- α-cristobalite SiO2(101) with 4.9 F per nm², ligand transfer F* + SiBr(CH3)3 → Br* + SiF(CH3)3, which hands Br to a top Si atom (originally bonded to 3 O and 1 F), 1.63 nm² cell: rev-vdW-DF2//r2SCAN+rVV10 (remark: r2SCAN+rVV10 missed its lab check on barriers) activation barrier relative to the adsorbed state 1.84 eV, apparent activation barrier relative to the separated reactants 1.47 eV, activation energy of the reverse reaction, measured from the adsorbed products 1.58 eV, highest overall barrier between any state and a later state, with the desorption step counted 1.84 eV
- β-Si3N4(0001) with 6.0 NH2 and 6.0 NH per nm², etch step (*N)2(*NH)Si(SH) + HF(g) + H2O(g) → (*N)2SiF(SH) + *NH2 + H2O(g) (HF breaking the Si-N back bond (to *NH), with H2O as the proton's relay), 1.50 nm² cell: rev-vdW-DF2//r2SCAN+rVV10 (remark: r2SCAN+rVV10 missed its lab check on barriers; a higher saddle may lie on the way; a proton is already shared or passed in the adsorbed state; the path runs on past a lower adduct) activation barrier relative to the adsorbed reactants 2.24 eV, maximum energy increase from any state to any later state along the reaction path, counting desorption 2.69 eV
- Si(100)-(2×1) with each dimer carrying NH2 on one atom and H on the other, NH2 always on the same side of the row, reaction N-H* + SiH2Cl2 → N-SiH2Cl* + HCl (first ligand exchange), 1.18 nm² cell: HSE06-D3(BJ)//r2SCAN+rVV10 (remark: r2SCAN+rVV10 missed its lab check on barriers; a barrierless path may exist; a lower path may exist; the saddle covers only part of the step) activation barrier relative to the adsorbed state 0.22 eV
- Ge(111) with one Br on each top Ge atom, etch step (*Ge)3GeBr + HF(g) → (*Ge)3GeF + HBr(g) (HF replacing Br), 1.25 nm² cell: ωB97M-V//r2SCAN+rVV10 with a CCSD(T) cluster correction (remark: r2SCAN+rVV10 missed its lab check on barriers; a higher saddle may lie on the way) activation barrier relative to the adsorbed state 1.80 eV, apparent activation barrier relative to the separated reactants 1.63 eV, activation energy of the reverse reaction, measured from the adsorbed products 1.28 eV